WCr8 [I4/mmm] / PET-OMat-S (machine-learned potential) / frequency of the lowest Γ-point optical mode (negative values denote imaginary frequencies) 139.6 1/cm
orthorhombic Al4AsGaSb4 [Imm2, no. 44] / PET-OMat-S (machine-learned potential) / frequency of the lowest Γ-point optical mode (negative values denote imaginary frequencies) 51.94 1/cm
Ca2Pd2In3 [C2/m] / PBEsol / frequency of the lowest Γ-point optical mode (negative values denote imaginary frequencies) 68.07 1/cm
trigonal Co2Fe3Pt [P-3m1, no. 164] / PBEsol / frequency of the lowest Γ-point optical mode (negative values denote imaginary frequencies) 126.3 1/cm